Formula  System  Method  Remark  Forward intrinsic coercive field (maximum-slope estimate from the switching path) [MV/cm]  Intrinsic E<sub>c</sub> from the steepest slope of the path (backward) [MV/cm]
w-AlN:Sc with Sc at 33.3% of cation sites, located in every other (0001) cation plane  Al<sub>32</sub>Sc<sub>16</sub>N<sub>48</sub> cell relaxed to zero stress, spatially uniform P reversal passing through the layered hexagonal configuration  r2SCAN+rVV10  this method missed its lab check; real films switch at far lower fields  16.4  16.4
polar orthorhombic HfO<sub>2</sub> whose cation sites are 6.25% Al and 3.12% Si, with 1.56% of the O sites vacant to compensate  at zero stress, one Hf<sub>29</sub>Al<sub>2</sub>SiO<sub>63</sub> SQS realization, spatially uniform switching, roles of polar and spacer layers exchanged  r2SCAN+rVV10  this method missed its lab check; the saddle didn't fully converge; real films switch at far lower fields  10.2  6.7
wurtzite GaN with 8.33% Lu on the cation sublattice  (0001)-oriented film at -2% epitaxial strain, biaxial, one Ga<sub>44</sub>Lu<sub>4</sub>N<sub>48</sub> special quasirandom structure, uniform switching through the hexagonal layered (h-BN-type) phase  LDA  the same calculation in r2SCAN+rVV10 missed its lab check; real films switch at far lower fields  51.5  52.7
Sc,Ta-codoped polar orthorhombic HfO<sub>2</sub> (Pca2₁) with 3.12% Sc and 3.12% Ta on the cation sites  zero external stress, single Hf<sub>30</sub>ScTaO<sub>64</sub> SQS cell, concerted ferroelectric switching by O migration across the cation layers via Pbcm  PBEsol  the same calculation in r2SCAN+rVV10 missed its lab check; real films switch at far lower fields  18.0  18.0
polar orthorhombic (Pca21) Hf0.5Zr0.5O2 with Ti on 6.25% of the cation sites  (001) film at +1% biaxial strain, one quasi-random Hf15Zr15Ti2O64 cell, uniform polarization reversal with oxygen crossing the cation planes, through Pbcm  LDA  the same calculation in r2SCAN+rVV10 missed its lab check; real films switch at far lower fields  15.1  15.3
wurtzite-structure GaN containing 25 at.% calcium and 25 at.% zirconium relative to total cations  stress-free, single Ga<sub>24</sub>Ca<sub>12</sub>Zr<sub>12</sub>N<sub>48</sub> special quasirandom structure, collective polarization reversal through the hexagonal-BN-like intermediate  r2SCAN+rVV10  this method missed its lab check; real films switch at far lower fields  11.6  13.2
wurtzite Ga0.75Sc0.25N with In on 2.08% of the cation sites  stress-free, one quasi-random Ga35Sc12InN48 cell, uniform polarization reversal through the layered hexagonal structure  LDA  the same calculation in r2SCAN+rVV10 missed its lab check; real films switch at far lower fields  24.2  24.0
Pca2_1 ZrO<sub>2</sub>:Ge (6.25% of cation sites) with the dopants placed in successive adjacent cation planes perpendicular to the polar phase's c axis  Zr<sub>30</sub>Ge<sub>2</sub>O<sub>64</sub> cell at zero stress, coherent polarization reversal via the tetragonal structure  PBEsol  the same calculation in r2SCAN+rVV10 missed its lab check; real films switch at far lower fields  7.9  7.9
wurtzite AlN with Mg on 25% of the cation sites and Ta on 12.5% of the cation sites  (0001) film at -1% biaxial strain, one quasi-random Al30Mg12Ta6N48 cell, uniform polarization reversal through the layered hexagonal structure  PBEsol  the same calculation in r2SCAN+rVV10 missed its lab check; real films switch at far lower fields  24.4  22.9
wurtzite GaN with 50% Sc on the cation sublattice  (0001)-oriented film at +1% epitaxial strain, biaxial, one Ga<sub>24</sub>Sc<sub>24</sub>N<sub>48</sub> special quasirandom structure, uniform switching through the hexagonal layered (h-BN-type) phase  r2SCAN+rVV10  this method missed its lab check; real films switch at far lower fields  12.8  12.6
gallium-doped Hf<sub>0.5</sub>Zr<sub>0.5</sub>O<sub>2</sub> in the polar Pca2_1 phase, Ga on 6.25% of cation sites with compensating V_O on 1.56% of O sites  at zero stress, one Hf<sub>15</sub>Zr<sub>15</sub>Ga<sub>2</sub>O<sub>63</sub> SQS realization, spatially uniform switching, roles of polar and spacer layers exchanged  PBEsol  the same calculation in r2SCAN+rVV10 missed its lab check; real films switch at far lower fields  8.0  6.5
aluminum-doped HfO<sub>2</sub> in the polar Pca2_1 phase, Al on 6.25% of cation sites with compensating V_O on 1.56% of O sites  (111) film, +1% biaxial strain, Hf<sub>30</sub>Al<sub>2</sub>O<sub>63</sub> SQS cell, homogeneous polarization switching with polar and spacer layers interchanged  r2SCAN  the same calculation in r2SCAN+rVV10 missed its lab check; real films switch at far lower fields  10.5  5.4
gadolinium-doped ZrO<sub>2</sub> in the polar Pca2_1 phase, Gd on 6.25% of cation sites with compensating V_O on 1.56% of O sites  (001) film, +1% biaxial strain, Zr<sub>30</sub>Gd<sub>2</sub>O<sub>63</sub> SQS cell, homogeneous polarization switching with polar and spacer layers interchanged  r2SCAN+rVV10  this method missed its lab check; real films switch at far lower fields  5.5  5.9
barium-doped ZrO<sub>2</sub> in the polar Pca2_1 phase, Ba on 3.12% of cation sites with compensating V_O on 1.56% of O sites  (111) layer under equibiaxial strain of +2%, one Zr<sub>31</sub>BaO<sub>63</sub> special quasi-random cell, domain-wall-free switching through Pbcm with oxygen displaced across the cation layers  r2SCAN+rVV10  this method missed its lab check; real films switch at far lower fields  14.9  13.8
wurtzite-structure AlN containing 8.33 at.% magnesium and 8.33 at.% titanium relative to total cations  (0001)-oriented film at 0% epitaxial strain, biaxial, one Al<sub>40</sub>Mg<sub>4</sub>Ti<sub>4</sub>N<sub>48</sub> special quasirandom structure, uniform switching through the hexagonal layered (h-BN-type) phase  r2SCAN+rVV10  this method missed its lab check; real films switch at far lower fields  30.4  29.1
polar orthorhombic (Pca21) HfO2 with Te on 3.12% of the cation sites  stress-free, one quasi-random Hf31TeO64 cell, uniform polarization reversal with the polar and spacer layers swapping roles  LDA  the same calculation in r2SCAN+rVV10 missed its lab check; real films switch at far lower fields  21.1  21.1